Computed values

amorphous indium zinc oxide with an atomic In:Zn ratio of 2:1, O atom (neighbours Zn at 1.96 Å (which has 4 O), In at 2.16 Å (5 O), In at 2.31 Å (5 O), In at 2.38 Å (6 O); 2.37 Å from the defect) at an O vacancy (charge +2; the missing O was bonded to 4 In; nearest metals In at 2.0 Å, In at 2.1 Å, In at 2.3 Å, In at 2.6 Å and In at 3.4 Å) by HSE06 on r2SCAN geometries (remark: such values missed their lab check; a learned potential made the glass) => ¹⁷O quadrupolar coupling constant C_Q -1.62 MHz, η_Q 0.55
wurtzite AlN containing 16.7 at.% antimony relative to total cations, σ = 0, single SQS configuration, Al₄₀Sb₈N₄₈ by r2SCAN+rVV10 => ECN(Al) 4.0, average bond length l_av of Al 1.910 Å, ECN(Sb) 3.3, average bond length l_av of Sb 2.132 Å, ECN(N) 3.7, average bond length l_av of N 1.924 Å
otherwise hydrogen-terminated Si(110) surface, reaction Si3H8(g) → Si2H5* + SiH3* (dissociative adsorption) at two bonded surface atoms (bare Si and bare Si), 1.25 nm² supercell by transition-state theory on r2SCAN+rVV10 (remark: this method missed its lab check on barriers; a lower path may exist) => log k (base 10, s⁻¹) referenced to the adsorbed state, T = 800 °C 10.6, log k (base 10, s⁻¹) referenced to the adsorbed state, T = 1000 °C 10.9
amorphous In-Zn oxide (In:Zn = 1:1), H atom (neighbours In at 1.70 Å (which has 4 O), In at 2.28 Å (3 O); nearest O at 2.50 and 2.61 Å) at an O vacancy holding one H (charge -1; as H on metal; the missing O was bonded to 4 In; nearest metals In at 1.9 Å, In at 2.1 Å, In at 2.3 Å, In at 2.6 Å and Zn at 3.1 Å) by LAK on r2SCAN geometries (remark: such values missed their lab check, which had only other elements; a learned potential made the glass; it may ionize in a larger cell; metals trap two of the electrons, and in HSE06 such forms are almost never as stable as charge +1) => electric quadrupole coupling constant C_Q of the ²H nucleus 0.072 MHz, η_Q 0.09
pair of neutral Li and Ar atoms in vacuum, for the lowest-energy unrestricted determinant found by scalar-relativistic r2SCAN => ⟨S²⟩ value at R = 0.25 Å 0.75, ⟨S²⟩ value at R = 0.3 Å 0.75, ⟨S²⟩ value at R = 0.35 Å 0.75, ⟨S²⟩ value at R = 0.4 Å 0.75, ⟨S²⟩ value at R = 0.45 Å 0.75, ⟨S²⟩ value at R = 0.5 Å 0.75
third intermediate in the aqueous cleavage of the Si-O bond of Si(OSiH3)(OH)2-OSiH3 (a cluster model of SiO2) by HF with H3O⁺, 3 further explicit waters, etchant at 1 mol/L, its parts already together, associative path; at this point: adduct by B3LYP-D4/C-PCM => d(Si–O) for the bond to the leaving group 1.905 Å, internuclear separation R(Si–F) of the new bond 1.689 Å, angle between the newly formed bond and the leaving-group bond 178 deg
ferroelectric orthorhombic zirconium oxide, point defect Ce(Zr), Δμ_i = 0 for all elements, relative to the elemental phases by HSE (remark: a hybrid suits this metal reservoir poorly; not checked against measurements) => defect formation energy at mid-gap 0.14 eV, preferred defect charge q with the electron chemical potential at mid-gap 0.00 e, defect formation energy at the valence band maximum (q = +2) -1.36 eV, defect formation energy at the valence band maximum (q = 0) 0.14 eV, defect formation energy at the valence band maximum (q = -1) 3.54 eV, defect formation energy at the valence band maximum (q = -3) 14.09 eV
clean molybdenum (110) surface, methoxo(methyl)bis(methylcyclopentadienyl)hafnium adsorbed, 1.12 nm² slab cell, gas phase at 10 Pa by transition-state theory on r2SCAN+rVV10 (remark: crowded by its periodic images; the adsorbed molecule has a nearly broken bond) => log10(equilibrium coverage) of the molecularly adsorbed species at 250 °C, as a fraction of sites and with reactions neglected 0.0